DFT results

Within transition-state theory on HSE06-D3(BJ)//r2SCAN+rVV10, the reaction SiMe2(nBu)(NMe2) → SiC8H21N(H)* (in which the surface's O-H bond parts, with what it took from the surface in brackets; SiMe2(nBu)(NMe2) = butyl(dimethylamino)dimethylsilane) on non-crystalline SiO₂ with 4.1 surface OH groups per square nanometer (at a gas pressure of 10 Pa, in a 1.45 nm² simulation cell) (remark: r2SCAN+rVV10 missed its lab check on sticking probabilities; one patch of a glass that a learned potential made; the product can fall back, so it assumes a further step that takes 1 s; the saddle may be that of another motion; the slab has a lower form) is found to have a log10 of the net rate per site in s⁻¹ at 150 °C, ignoring competing reactions of 1.3, a log10 of the net rate per site in s⁻¹ at 250 °C, ignoring competing reactions of -2.0, a log10 of the net rate per site in s⁻¹ at 350 °C, ignoring competing reactions of -4.3 and a log10 of the net rate per site in s⁻¹ at 450 °C, ignoring competing reactions of -5.9.

Within RPBE + transition-state theory with r2SCAN vibrations, Al–vacancy pair on the Y sublattice in Al₂Y (Fd-3m, cubic) (remark: the same calculation in r2SCAN missed its lab check on diffusion in compounds) is found to have a log10 of the defect diffusion coefficient in cm²/s at 300 °C of -14.2.

a slab model of the orthorhombic Pca21 Hf₀.₅Zr₀.₅O₂ (101) surface (free-standing, 8 cation layers) (polar axis along c, alternating Hf and Zr planes, 1 H₂O adsorbed on each surface and 1 H⁺ transferred from the positive to the negative surface per 37 Å² cell) was studied in HSE06 on r2SCAN+rVV10 geometries (remark: this method missed its lab check; sensitive to the arrangement of H; the k-mesh can miss a band edge), where its ionisation potential from the bulk valence band maximum at the positively polarised face equals 7.00 eV and its IP (bulk VBM, P⁻ surface) equals 7.26 eV.

the reaction RuO4* → RuO3* + O* on Ru(0001) precovered with 11.8 Si per nm² (1.02 nm² cell) was studied in harmonic transition-state theory on r2SCAN+rVV10//rev-vdW-DF2 (remark: the same calculation in rev-vdW-DF2 missed its lab check on clean surfaces' barriers; the layer has a lower arrangement that the search missed; the barrier may be too high, as the path starts above the reactants' lowest state; the saddle has no imaginary mode on a rigid slab; the surface itself rearranges; the layer rearranges into a lower form than its reference; may be too fast, as any rise to the separated fragments isn't counted), where its reactive sticking coefficient at 300 °C (log10) equals 0.0.

Within HISS + transition-state theory with a kT/h prefactor, host Al-O bond close to the interface of an amorphous HfO₂ film on amorphous Al₂O₃ (0.3 Å into the amorphous Al2O3 from interface 2, total charge 0, reaction: among the atoms of Al-O + H2, a step that breaks H-H and forms Hf-H, Hf-H and O-H) (remark: one path at one site in one model; a more direct path may be much lower; not checked against measurements) is found to have a log10 of the forward rate constant (s⁻¹) from the ZPE-corrected barrier at 125 °C of -4.6, a log10 of the forward rate constant (s⁻¹) from the ZPE-corrected barrier at 400 °C of 2.8, a log10 of the reverse-reaction rate per second with zero-point vibrational energy correction, 125 °C of 6.9 and a log10 of the reverse-reaction rate per second with zero-point vibrational energy correction, 400 °C of 9.6.

Within transition-state theory on HSE06-D3(BJ)//r2SCAN+rVV10, the reaction [C4H9S]* + MoCl5 → Cl* + [C4H9S]MoCl4 at a full inhibitor layer of butanethiol (bound by BuSH + OH* → C4H9S* + H2O; 3.1 per nm²) on non-crystalline Ta₂O₅ with 4.7 surface OH groups per square nanometer (at a gas pressure of 10 Pa, in a 1.27 nm² simulation cell) (remark: not checked against measurements; a higher saddle may lie on the way; from a constrained structure, not a true saddle; one patch of a glass that a learned potential made; the products lie above the transition state; the slab has a lower form; with estimated vibrations) is found to have an Arrhenius activation energy of the surface reaction starting from the adsorbed state at 400 °C of 0.28 eV and a log10 of the forward rate constant from the adsorbed state (s⁻¹) at 400 °C of 11.1.

Within scalar-relativistic r2SCAN, the Ru–Tl pair (neutral atoms, isolated) (lowest electronic state found, unrestricted calculation) is found to have a ⟨S²⟩(R = 0.4 Å) of 3.76, a ⟨S²⟩(R = 0.45 Å) of 3.78, a ⟨S²⟩(R = 0.5 Å) of 0.75, a ⟨S²⟩(R = 0.6 Å) of 0.75, a ⟨S²⟩(R = 0.7 Å) of 0.76 and a ⟨S²⟩(R = 0.8 Å) of 0.76.

Within r2SCAN with spin–orbit coupling, TaPt₃ (Pmmn, orthorhombic) (crystal structure from r2SCAN, cell edges a, c, b in order of increasing length) is found to have an average carrier speed at the Fermi level of 4.15 ×10⁵ m/s.

The reaction [C7H5O2]* + Ru(tmm)(CO)3 → [C7H5O2]Ru(tmm)(CO)2* + CO (Ru(tmm)(CO)3 = tricarbonyl(trimethylenemethane)ruthenium) at a full inhibitor layer of benzoic acid (bound by PhCOOH + NH2* → C7H5O2* + NH3; 4.3 per nm²), less one molecule per cell, on amorphous Si3N4 with 4.3 NH2 and 4.3 NH per nm² (1.16 nm² cell, gas at 10 Pa) was studied in transition-state theory on optB88-vdW//r2SCAN+rVV10 (remark: not checked against measurements; its edge-sharing tetrahedra may be unusually reactive; one patch of a glass that a learned potential made; the slab has a lower form; with estimated vibrations), where its Arrhenius activation energy of the surface reaction starting from the adsorbed state at 250 °C equals 1.79 eV, its log10 of the forward rate constant from the adsorbed state (s⁻¹) at 250 °C equals -3.8, its log10 of the reverse rate constant in s⁻¹ at 250 °C equals 11.7 and its log10 of the fraction of impinging molecules that react at 250 °C equals -15.2.

monoclinic (P21/c) Hf0.5Zr0.5O2 with uncompensated vacancies on 4.69% of the O sites (stress-free, one quasi-random Hf16Zr16O61 cell) was studied in DFT (LDA) (remark: not checked against measurements), where its ⟨ε^S⟩, static relative permittivity equals 19.3, its direction-averaged optical permittivity equals 6.07, its ε_min^S (static, smallest principal value) equals 15.8, its ε2^S (static, ε1^S ≤ ε2^S ≤ ε3^S, principal values) equals 19.7 and its largest principal static dielectric constant at fixed strain equals 22.4.

Within r2SCAN+rVV10, the reaction OH* + nPrCOOH → C4H7O2* + H2O (nPrCOOH = butanoic acid) on non-crystalline Al₂O₃ with 7.2 surface OH groups per square nanometer (1.11 nm² surface unit cell) (remark: one patch of a glass that a learned potential made; the slab has a lower form) is found to have a dTS(H–O) of the bond formed in the reaction of 1.52 Å, a dTS(Al–O) of the bond formed in the reaction of 2.65 Å, a dTS(O–H) of the bond cleaved in the reaction of 1.03 Å, a dTS(Al–O) of the bond cleaved in the reaction of 1.76 Å and a TS imaginary frequency (lower bound) of 75 cm-1.

Within rev-vdW-DF2//r2SCAN+rVV10, the reaction HCOOH → O2CH* + H* (by O-H scission) on non-crystalline HfO₂ with 6.7 surface OH groups per square nanometer (1.19 nm² surface unit cell) (remark: r2SCAN+rVV10 missed its lab check on barriers; one patch of a glass that a learned potential made; the saddle may be that of another motion) is found to have a ΔE‡ (from the adsorbed state) of 0.33 eV and an energy of the transition state with respect to the separated reactants of -0.74 eV.

The complex formed by interstitial H and a vacancy on the Mg sublattice in MgO (Fm-3m, cubic) (minimum-energy configuration at every charge state) was studied in DFT-HSE06 (remark: not checked against measurements), where its relaxation volume for q = +1, EF at the VBM equals 2.9 Å³ and its relaxation volume of the defect with charge +1, electron chemical potential at the CBM equals 13.3 Å³.

Within r2SCAN+rVV10//rev-vdW-DF2, Ti(NH₂)F₄* → Ti(NH₂)F₃* + F* on N/Ti-terminated TiN(100) (remark: the same calculation in rev-vdW-DF2 missed its lab check) is found to have a barrier height from the adsorbed reactant to the transition state of 1.47 eV.

As on O's site in YAG (Y3Al5O12) (Ia-3d) was studied in DFT-r2SCAN, where its Bader charge on As for defect charge state q = +5 equals 1.65 e, its Bader charge on As for defect charge state q = +4 equals 1.03 e, its Bader charge on As for defect charge state q = +3 equals 0.45 e, its Bader charge on As for defect charge state q = +1 equals -0.85 e, its Bader charge on As for defect charge state q = 0 equals -1.39 e and its Bader charge on As for defect charge state q = -1 equals -1.95 e.

As-substituted tetragonal WSi₂(112) (Si-terminated, one Si → As, site depth 0.5 Å) was studied in rev-vdW-DF2, where its perpendicular height of arsenic measured from the outermost atoms of the clean surface equals -0.34 Å, its As displacement from the ideal lattice site equals 0.17 Å, its nearest As–Si separation equals 2.61 Å, its nearest As–W separation equals 2.69 Å, its Bader net atomic charge Q(As) equals -0.45 e and its max. host atom displacement equals 0.30 Å.

Ge on Mo's site in MoSi2 (I4/mmm) was studied in DFT-PBEsol (remark: not checked against measurements; may not be converged with the cell's size), where its relative formation energy of Ge (most stable site = 0) under extreme Mo-rich conditions, at which a native defect forms at no energy cost equals 8.64 eV, its relative formation energy of Ge (most stable site = 0) under extreme Si-rich conditions, at which a native defect forms at no energy cost equals 0.01 eV and its formation energy above that of the most favorable Ge site, for chemical potentials at the middle of their allowed range equals 4.33 eV.

the Mg–Cs pair (neutral atoms, isolated) (lowest-energy electronic solution found, head-on encounter, energy as ECM) was studied in scalar-relativistic Hartree-Fock (remark: not checked against measurements), where its minimum approach distance at an energy of 1 eV equals 3.088 Å, its minimum approach distance at an energy of 3 eV equals 2.448 Å, its minimum approach distance at an energy of 10 eV equals 1.869 Å, its minimum approach distance at an energy of 30 eV equals 1.472 Å, its minimum approach distance at an energy of 100 eV equals 1.072 Å and its minimum approach distance at an energy of 300 eV equals 0.794 Å.

Within PBE0-D3(BJ), the gas-phase reaction PH2(NEt2) → PH + HNEt2 (remark: not checked against measurements; the products need a change of spin) is found to have a one-step enthalpic barrier at 298 K of 203.3 kJ/mol and a ΔS^‡ for one step at 298 K, 1 bar of -3 J/(mol K).

Within ωB97M-V/SMD//B3LYP-D4 with 12 explicit outer waters, aqueous [Ru(NH2OH)(H2O)5]²⁺ (octahedral, singlet, ligand bound by 1 amine N, protonated at O on N; ligand, in any protonation state: hydroxylamine) is found to have a summed IAO partial charge of the outer waters of 0.52 e.

Within HSE06 on r2SCAN geometries, β-phase Ga₂O₃ (C2/m) at a doping level of 3.2×10²¹ cm⁻³ (Nb substituting for 8.33% of the Ga atoms) (neutral dopants periodically arranged on Cs sites with 6-fold oxygen coordination, undoped lattice constants from r2SCAN, SOC omitted) (remark: not checked against measurements) is found to have a VBM shift upon doping, with host-core alignment of -0.064 eV, a band-unfolding weight of the VBM state of 96 %, a percentage contribution of niobium to the valence band maximum (VBM) of 0.2 %, a valence-band-edge spin splitting ΔEv (minority − majority) of 0.023 eV, an energy shift of the bottom of the conduction band on doping, with the cores of the host atoms lined up of 0.255 eV and a remaining spectral weight at the bottom of the conduction band of 86 %.

the gas-phase dissociation HfF4(CO)⁺ (in loosely held pieces) → HfF4⁺ + CO was studied in ωB97M-V//ωB97X-D3(BJ) (remark: not checked against measurements; DFT may falsely share the charge between the ion's pieces), where its fragmentation energy at 0 K equals 1.89 eV.

the aqueous conversion of [Te(C6H5O7)(OH)4]⁻ (octahedral, singlet, ligand bound by 1 alcohol O and 1 carboxyl O, protonated at carboxyl O) to [TeO(C6H5O7)(OH)2]⁻ (octahedral, singlet, ligand bound by 1 alcohol O and 2 carboxyl O, protonated at carboxyl O) (balanced by liquid water; ligand, in any protonation state: citrate) was studied in r2SCAN-D4/SMD//B3LYP-D4 with no outer waters (remark: not checked against measurements), where its ΔG⦵ at 25 °C equals -3.8 kJ/mol.

Within rev-vdW-DF2, the reaction SiI* + H* → HI* + Si* on Si-terminated TaSi2(10-12) (remark: this method missed its lab check; the saddle is mainly another motion than the bond's breaking) is found to have an activation energy Ea (reference: reactants adsorbed separately) of 1.82 eV.

Within PBEsol + Boltzmann transport, Rh (Fm-3m, cubic) is found to have a phonon-limited electrical resistivity at 295 K of 4.10 uOhm cm, a phonon-limited electrical resistivity at 373 K of 5.33 uOhm cm and a phonon-limited electrical resistivity at 673 K of 9.98 uOhm cm.

Within scalar-relativistic r2SCAN, the Na–Te pair (neutral atoms, isolated) (lowest state found, E_int/Vnn, with Vnn the nuclear repulsion energy) (remark: not checked against measurements) is found to have a screening function at an interatomic distance of 0.25 Å of 0.191, a screening function at an interatomic distance of 0.3 Å of 0.152, a screening function at an interatomic distance of 0.35 Å of 0.124, a screening function at an interatomic distance of 0.45 Å of 0.0817, a screening function at an interatomic distance of 0.5 Å of 0.0669 and a screening function at an interatomic distance of 0.6 Å of 0.0465.

the electron-impact fragmentation of Si₃H₈ gas into the positive ion Si₂H₅⁺ and the negative ion SiH₃⁻ was studied in B2GP-PLYP-D3(BJ)//ωB97X-D3(BJ) (remark: not checked against measurements), where its thermochemical onset at 0 K equals 9.47 eV.

Ti(OH)₄⁻(g) → Ti(OH)₃⁻(g) + OH(g) was studied in ωB97M-V//ωB97X-D3(BJ) (remark: not checked against measurements), where its fragmentation energy at 0 K equals 4.67 eV.

Within DFT-r2SCAN, an In atom (bonded to 5 O; 3.14 Å from the defect) at an O vacancy holding two H (charge +2; as one H on metal and a hydroxyl; the missing O was bonded to 1 In and 2 Ga; nearest metals Ga at 1.8 Å, In at 2.1 Å, Ga at 2.2 Å, In at 3.3 Å and Ga at 3.6 Å) in amorphous In-Ga oxide (In:Ga = 1:2) (remark: such values missed their lab check, which had only other elements; a learned potential made the glass; the structure isn't a minimum in HSE06) is found to have a C_Q(¹¹⁵In) of -213 MHz and a quadrupolar asymmetry parameter ηQ of 0.06.

Within optB88-vdW//rev-vdW-DF2, the reaction SiHN(CH3)2* → SiN(CH3)2* + H* on Si-terminated HfSi(210) (axes b < c < a) (remark: the same calculation in rev-vdW-DF2 missed its lab check) is found to have a barrier height from the adsorbed reactant to the transition state of 0.61 eV.

Within HISS, a Si vacancy near the SiO₂/4H-SiC(0001) and (000-1) interfaces (interface 2: SiO₂ on C-face 4H-SiC(000-1), depth in SiC: 3.8 Å, nearest neighbors of site: 4 C) (remark: one site in one model; a metastable level in HSE06; the defect moves or rebonds away from this site; the same calculation in HSE06 missed its lab check) is found to have a position of the +1/-1 charge transition level relative to the valence-band maximum of 4H-SiC of 2.15 eV.

Within DFT-HSE06, near-interfacial nitrogen vacancy in the Al₂O₃/GaN(0001) system (3.5 Å into the GaN from interface 2 (N-face (000-1) GaN against Al₂O₃), site bonded to 4 Ga) (remark: one site in one model; not converged with the cell's size; this method missed its lab check) is found to have an Et − Ev (+3/+1), GaN of 0.66 eV, a (+3/+1) charge transition level below the CBM of GaN of 2.55 eV, an Et − Ev (+3/+1), a-Al₂O₃ of 2.14 eV and a separation between the amorphous Al₂O₃ conduction-band edge and the +3/+1 trap level, EC − Et of 3.30 eV.